DFT results

Compound  System  Theory  Remark  ΔE_rxn (separated reactants → adsorbed products, surface annealed) [eV]
bare (0001) face of ruthenium  reaction SiMe3(NHSiMe3) → C6H18NSi2* + H* (by C-H scission; SiMe3(NHSiMe3) = hexamethyldisilazane), 1.01 nm² supercell  rev-vdW-DF2//r2SCAN+rVV10  not checked against measurements  -1.61